First-principles data

Boltzmann equation in r2SCAN+U predicts that Cu3SiO5 [C2/m] (temperature: 300) (remark: without scattering by spins) has an isotropically averaged lattice contribution to the thermal conductivity at 300 K (DFT+U, r2SCAN functional) of 4.34 W m-1 K-1, a lowest directional κ_L at 300 K (r2SCAN+U, phonon BTE) of 2.59 W m-1 K-1 and a lattice thermal conductivity anisotropy κ_max/κ_min at 300 K (r2SCAN+U, BTE) of 2.70.
linear response in PBEsol predicts that Sr10Sb4O3 [I4/mmm] has an electron-phonon coupling constant λ of 0.37.
DFT-HSE06 gives Sc4O4TeS2 [Amm2] a calculated E_g^dir of 1.21 eV.
Boltzmann equation in the hybrid HSE06 gives InCuSeS [I212121] a wave-like tunneling fraction of κ_L at 300 K from the Boltzmann transport equation with HSE06 of 2.00 %, a lattice thermal conductivity anisotropy ratio κ_max/κ_min at 300 K (BTE, HSE06) of 1.06, a lowest directional lattice thermal conductivity at 300 K from the Boltzmann transport equation with HSE06 of 5.46 W m-1 K-1, an average phonon linewidth-to-frequency ratio at 300 K from the Boltzmann transport equation with HSE06 of 2.90 % and a κ_l,avg (HSE06, T = 300 K) of 5.59 W m-1 K-1.
r2SCAN+rVV10 predicts that Bi3ScS6 [R-3] has a highest principal lattice thermal conductivity (LTC) at 300 K from an r2SCAN phonon BTE calculation of 1.42 W m-1 K-1.
DFT-r2SCAN predicts that a (11-1) slab of Ga2Pd2Mg7 [C2/m] has a γ_surf of 0.90 J m-2.
DFT-r2SCAN gives a (0001) slab of Ti4Li2O9 [P-3c1] a γ_surf of 1.10 J m-2.
r2SCAN+rVV10 predicts that a (010) slab of WF6 [Pnma] has an IP of 11.08 eV.
DFT-r2SCAN gives W8Ti [I4/mmm] a calculated density of 17.70 g cm⁻³, a signed distance to the hull of all other phases (positive above) of 0 meV atom⁻¹, a cohesive energy of 7.68 eV per atom and an electronic density of states at the Fermi level N(E_F) of 0.30 per eV per atom.
DFT-HSE06 gives TaMo2O6 [P42/mnm] a calculated band-gap energy of 0.90 eV.
DFT-r2SCAN gives GaFe3Si2 [P4/mmm] a mean atomic volume of 10.6 Å³/atom.
Meep, on r2SCAN+rVV10 gives SnMgSb2 [I41/amd] a wire-grid PER at 193 nm of 11.6 dB and a transmittance of the wire-grid polariser at a wavelength of 193 nm of 29 %.